At the rev-vdW-DF2 level, Sn4S2Se5Te (P3m1) shows a calculated band gap of 0.00 eV.
At the HSE06 hybrid DFT level, WNbPt2 (Cmmm) shows a calculated band gap of 0.00 eV.
At the r²SCAN+rVV10 level, SnPtS3Te (P3m1) (+1.6% uniaxial strain along [11-20], other dimensions held) shows a calculated band gap of 0.00 eV.
At the GW (G₀W₀@r²SCAN) level, BaLa2O4 (Cmcm) (under uniaxial strain of +0.75% in the [100] direction) shows a calculated band gap of 3.91 eV.
At the optPBE-vdW level, LaCoC2 (P41) (in the unit cell of LaRuC2) (remark: doubtful: the gap is so narrow that the bands may be crossed or inverted) shows a calculated band gap of 0.04 eV.
According to AM05, Pb6CdSnSe8 (P2/m) (under uniaxial strain of -1.5% in the [100] direction) (remark: doubtful: the gap is so narrow that the bands may be crossed or inverted) has a calculated band gap of 0.10 eV.
According to HSE06 hybrid DFT, indium(I) chloride (Fm-3m) has a calculated band gap of 2.19 eV.
According to r2SCAN meta-GGA, Mn2MoN (R3m) (under biaxial strain of -2% in the (11-20) plane) has a calculated band gap of 0.00 eV.
According to HSE06 hybrid DFT, Co2PdPtNi8 (C2/m) has a calculated band gap of 0.00 eV.
At the HSE06 hybrid DFT level, Zr3TiO8 (I-42m) (under biaxial strain of +1.6% in the (001) plane) shows a calculated band gap of 5.06 eV.
According to HSE06+D3(BJ), TaNb2WSe8 (Pmm2) has a calculated band gap of 0.00 eV.
At the GW (G₀W₀@r²SCAN) level, CuCd2GaS4 (Pmn21) shows a calculated band gap of 1.52 eV.